Computed values

Crystal  Symmetry  Case  Functional  Remark  Substitution energy [eV]
Co3Cu2Al8  Cmmm  Fe substituting for Co (8-fold site), 1 in 6  r2SCAN  -  1.2
cubic IrO2  #205  Br substituting for O, 1 in 16  mBEEF  doubtful: it includes the strain energy of another functional's geometry  5.1
GaAl3As4  P3m1  Zn substituting for Al (site 2 of 3), 1 in 12  PBEsol  -  1.1
wurtzite-stannite Cu2HgSiS4  -  Mo substituting for Si, 1 in 4  PET-OMat-S (machine-learned potential)  -  1.3
cubic MoCr4Pt  #216  W substituting for Cr, 1 in 16  optB88-vdW  -  0.6
Mo2Ru3Ni3  P-6m2  Pt substituting for Ru, 1 in 9  r2SCAN  -  -0.6
Y2IrPd3Ga4  P-4m2  Al substituting for Ga (site 2 of 3), 1 in 12  r2SCAN  -  -0.2
orthorhombic LaCu2Sb2  #67  P substituting for Sb (5-fold site), 1 in 12  PBEsol  -  -0.6